| Crystal | Space group | Case | Functional | Remark | Result | lab value |
|---|---|---|---|---|---|---|
| tetragonal dicobalt phosphide (Co2P) | I4/mmm | neutral missing Co atom (V_{Co}), under +1.5% of biaxial strain in the (001) plane, 24-atom cell, Co-rich | PET-OMat-S (machine-learned potential) | - | formation energy 1.38 eV | - |
| cotunnite-type CaH2 | Pnma | (100) surface, 5.9 Å film | PET-OMat-S+D3(BJ) (machine-learned potential) | - | surface energy 0.78 J/m2 | - |
| HfZrSnS6 | - | two-dimensional crystal | PBEsol | - | electron affinity 5.89 eV | - |
| trigonal Sc2GeSb2Se7 | P-3m1 | Se-site I (I_{Se}) (next to 6 Sb), 14.3% I | rev-vdW-DF2 | - | lattice constant a 3.918 Å; lattice constant c 23.71 Å; mean distance from the doped site to its 6 nearest neighbours 3.413 Å; change in volume per atom 3.792 % | - |
| trigonal TiSSe | P3m1 | two-dimensional crystal, 1 layer | PET-OMAD-S (machine-learned potential) | doubtful: it includes the strain energy of another functional's geometry | formation energy -1.24 eV/atom | - |
| Hf3Zr2N5 | R-3m | - | PBE | doubtful: it includes the strain energy of another functional's geometry | formation energy -1.85 eV/atom | - |
| A-type lanthanum sesquioxide | - | neutral missing O atom (V_{O}) (6-fold site), 30-atom cell | HSE06@PBE | - | calculated widest gap near the Fermi level 3.956 eV; calculated gap between filled and empty levels 1.237 eV | undoped La2O3 (P-3m1): band gap = 5.5 eV |
| rhombohedral InAlO3 | R32 | neutral missing O atom (V_{O}) (4-fold site), 40-atom cell, from the pure elements | PBE | - | formation energy 3.34 eV | - |